DFT results

- amorphous Ga-Zn oxide (Ga:Zn = 1:5), Zn atom (bonded to 4 O; 2.39 Å from the defect) at interstitial H (charge -1; as a hydroxyl; nearest metals Zn at 2.4 Å, Zn at 2.4 Å, Zn at 2.6 Å, Zn at 2.6 Å and Zn at 2.7 Å): HSE06 on r²SCAN geometries (remark: such values missed their lab check; a learned potential made the glass; metals trap two of the electrons, and in HSE06 such forms are almost never as stable as charge +1; includes a lasting rearrangement of the glass) ⁶⁷Zn quadrupole coupling C_Q (eQV_zz/h) -15.0 MHz
- amorphous 1:1:4 indium-gallium-zinc oxide, Zn atom (bonded to 4 O at 1.95 to 2.04 Å), undefected host, quenched structure no. 4: HSE06 on r²SCAN geometries (remark: such values missed their lab check; a learned potential made the glass) ⁶⁷Zn quadrupole coupling C_Q (eQV_zz/h) 20.2 MHz
- a-In-Zn-O (cation ratio In:Zn = 1:1), Zn atom (bonded to 4 O; 3.67 Å from the defect) at an O vacancy (charge +2; the missing O was bonded to 4 In; nearest metals In at 2.3 Å, In at 2.3 Å, In at 2.3 Å, In at 2.5 Å and In at 3.3 Å): HSE06 on r²SCAN geometries (remark: such values missed their lab check; a learned potential made the glass; the structure isn't a minimum in HSE06; includes a lasting rearrangement of the glass; the sign means little, as η is near 1) ⁶⁷Zn quadrupole coupling C_Q (eQV_zz/h) 12.4 MHz
- InGaZnO4 (amorphous, low density, 5.53 g/cm³), Zn atom (bonded to 4 O; 3.04 Å from the defect) at an O vacancy holding one H (charge -1; as H on metal; the missing O was bonded to 2 In and 1 Ga; nearest metals Ga at 2.0 Å, In at 2.6 Å, In at 2.9 Å, Ga at 2.9 Å and Zn at 3.3 Å): HSE06 on r²SCAN geometries (remark: such values missed their lab check; a learned potential made the glass; metals trap two of the electrons, and in HSE06 such forms are almost never as stable as charge +1) ⁶⁷Zn quadrupole coupling C_Q (eQV_zz/h) 21.8 MHz
- amorphous In-Ga-Zn oxide (In:Ga:Zn = 5:1:3), Zn atom (bonded to 4 O; to 5 O without the defect; 3.71 Å from the defect) at interstitial H (charge -1; as H on metal; nearest metals In at 1.8 Å, Zn at 1.9 Å, In at 2.3 Å, Ga at 2.5 Å and Zn at 3.4 Å): LAK on r²SCAN geometries (remark: such values missed their lab check; a learned potential made the glass; usually not the lowest form at this charge) ⁶⁷Zn quadrupole coupling C_Q (eQV_zz/h) -27.5 MHz
- amorphous In-Ga-Zn oxide (In:Ga:Zn = 1:3:2), Zn atom (bonded to 4 O; 3.79 Å from the defect) at an O vacancy (charge 0; the missing O was bonded to 3 In and 1 Ga; nearest metals Ga at 1.7 Å, In at 2.2 Å, In at 2.5 Å, In at 2.6 Å and Zn at 3.1 Å): HSE06 on r²SCAN geometries (remark: such values missed their lab check; a learned potential made the glass) ⁶⁷Zn quadrupole coupling C_Q (eQV_zz/h) 18.6 MHz
- amorphous In-Ga-Zn oxide (In:Ga:Zn = 3:1:2), Zn atom (bonded to 4 O and 1 H; to 4 O without the defect; 2.13 Å from the defect) at interstitial H (charge -1; as H on metal; nearest metals Ga at 1.6 Å, Zn at 2.1 Å, In at 3.1 Å, Zn at 3.2 Å and In at 3.3 Å): r²SCAN (remark: such values missed their lab check; a learned potential made the glass; usually not the lowest form at this charge; includes a lasting rearrangement of the glass) ⁶⁷Zn quadrupole coupling C_Q (eQV_zz/h) 21.5 MHz, quadrupolar asymmetry parameter ηQ 0.52
- amorphous 1:2:1 indium-gallium-zinc oxide, Zn atom (bonded to 4 O at 1.88 to 2.09 Å), undefected host, quenched structure no. 2: LAK on r²SCAN geometries (remark: such values missed their lab check; a learned potential made the glass) ⁶⁷Zn quadrupole coupling C_Q (eQV_zz/h) 24.1 MHz
- amorphous 4:2:3 indium-gallium-zinc oxide, Zn atom (bonded to 5 O; 3.65 Å from the defect) at interstitial H (charge -1; as H on metal; nearest metals In at 1.8 Å, Zn at 1.8 Å, Ga at 2.8 Å, In at 2.9 Å and Zn at 3.0 Å): LAK on r²SCAN geometries (remark: such values missed their lab check; a learned potential made the glass; usually not the lowest form at this charge) ⁶⁷Zn quadrupole coupling C_Q (eQV_zz/h) -24.2 MHz
- amorphous 5:1:6 indium-gallium-zinc oxide, Zn atom (bonded to 5 O; 3.98 Å from the defect) at an O vacancy (charge +2; the missing O was bonded to 2 In and 2 Zn; nearest metals Zn at 2.3 Å, In at 2.4 Å, Zn at 2.5 Å, In at 2.6 Å and Zn at 3.0 Å): HSE06 on r²SCAN geometries (remark: such values missed their lab check; a learned potential made the glass) ⁶⁷Zn quadrupole coupling C_Q (eQV_zz/h) -17.9 MHz
- amorphous 3:1:1 indium-gallium-zinc oxide, Zn atom (bonded to 4 O; 3.09 Å from the defect) at interstitial H (charge -1; as a hydroxyl; nearest metals In at 2.5 Å, Zn at 2.7 Å, In at 2.7 Å, In at 2.8 Å and Zn at 3.1 Å): LAK on r²SCAN geometries (remark: such values missed their lab check; a learned potential made the glass; it may ionize in a larger cell; metals trap two of the electrons, and in HSE06 such forms are almost never as stable as charge +1) ⁶⁷Zn quadrupole coupling C_Q (eQV_zz/h) 24.1 MHz
- amorphous 2:1:1 indium-gallium-zinc oxide, Zn atom (bonded to 4 O; 3.53 Å from the defect) at an O vacancy holding one H (charge +1; as H on metal; the missing O was bonded to 1 In, 1 Ga and 1 Zn; nearest metals Ga at 1.8 Å, In at 2.3 Å, Zn at 2.6 Å, Ga at 3.3 Å and Zn at 3.5 Å): LAK on r²SCAN geometries (remark: such values missed their lab check; a learned potential made the glass) ⁶⁷Zn quadrupole coupling C_Q (eQV_zz/h) -37.8 MHz